Computed values

[r2SCAN] As6Ca3Sc2Zr in C2/m: magnitude of e²qQ/h at the Zr site = 1.34 MHz, frequency of the uppermost Zr NQR line = 0.401 MHz
[r2SCAN] Au3LaZn in Pnma: magnitude of e²qQ/h at the Zn site = 14.8 MHz, frequency of the uppermost Zn NQR line = 4.07 MHz
[r2SCAN] Al3Ir2NiSc3 in P-62m: magnitude of e²qQ/h at the Al site = 2.45 MHz, frequency of the uppermost Al NQR line = 0.734 MHz
[r2SCAN] NiRhRu in Imm2: magnitude of e²qQ/h at the Ru site = 20.4 MHz, frequency of the uppermost Ru NQR line = 5.43 MHz, principal EFG component Vzz at the Rh site = -2.60 ×10²¹ V/m², EFG asymmetry parameter η at the Rh site = 0.94
[r2SCAN] GaGePd6Sr2 in C2/m: magnitude of e²qQ/h at the Ga site = 55.1 MHz, frequency of the uppermost Ga NQR line = 27.6 MHz, principal EFG component Vzz at the Ge site = -12.7 ×10²¹ V/m², EFG asymmetry parameter η at the Ge site = 0.11, magnitude of e²qQ/h at the Ge site = 60.4 MHz, frequency of the uppermost Ge NQR line = 10.1 MHz
[r2SCAN] MgGaSn in I4mm: magnitude of e²qQ/h at the Ga site = 8.05 MHz, frequency of the uppermost Ga NQR line = 4.02 MHz, principal EFG component Vzz at the Sn site = -5.46 ×10²¹ V/m², EFG asymmetry parameter η at the Sn site = 0.00
[r2SCAN] MoPdTi4 in P4/mmm: magnitude of e²qQ/h at the Pd site = 138 MHz, frequency of the uppermost Pd NQR line = 41.4 MHz
[r2SCAN+rVV10] KNaPo5 in Cm: magnitude of e²qQ/h at the Na site = 0.750 MHz, frequency of the uppermost Na NQR line = 0.399 MHz
[r2SCAN] La2Ru2Ga in C2/c: magnitude of e²qQ/h at the Ru site = 133 MHz, frequency of the uppermost Ru NQR line = 36.6 MHz, principal EFG component Vzz at the Ga site = -7.91 ×10²¹ V/m², EFG asymmetry parameter η at the Ga site = 0.40, magnitude of e²qQ/h at the Ga site = 32.7 MHz, frequency of the uppermost Ga NQR line = 16.8 MHz
[r2SCAN] K2ZrO3 in Pnma: magnitude of e²qQ/h at the Zr site = 33.3 MHz, frequency of the uppermost Zr NQR line = 8.92 MHz
[r2SCAN+U] MgNiO4Sn in Imma: magnitude of e²qQ/h at the Ni site = 10.2 MHz, frequency of the uppermost Ni NQR line = 5.13 MHz, principal EFG component Vzz at the Sn site = -10.6 ×10²¹ V/m², EFG asymmetry parameter η at the Sn site = 0.59
[r2SCAN] CsGa2H3P2O10 in P21/c: magnitude of e²qQ/h at the Ga site = 21.2 MHz, frequency of the uppermost Ga NQR line = 11.4 MHz, principal EFG component Vzz at the P site = 2.17 ×10²¹ V/m², EFG asymmetry parameter η at the P site = 0.38
[r2SCAN+rVV10] ordered Hf0.5Zr0.5S3 in Pm: magnitude of e²qQ/h at the Zr site = 3.43 MHz, frequency of the uppermost Zr NQR line = 0.999 MHz
[r2SCAN+U] Ba2SmMoO6 in P-1: magnitude of e²qQ/h at the Mo site = 3.76 MHz, frequency of the uppermost Mo NQR line = 1.12 MHz
[r2SCAN] AsGaLaRh2 in P4/nmm: magnitude of e²qQ/h at the Ga site = 8.95 MHz, frequency of the uppermost Ga NQR line = 4.48 MHz, principal EFG component Vzz at the As site = -3.05 ×10²¹ V/m², EFG asymmetry parameter η at the As site = 0.00, magnitude of e²qQ/h at the As site = 22.9 MHz, frequency of the uppermost As NQR line = 11.5 MHz
[r2SCAN] KN2Pu in R-3m: magnitude of e²qQ/h at the N site = 0.334 MHz, frequency of the uppermost N NQR line = 0.251 MHz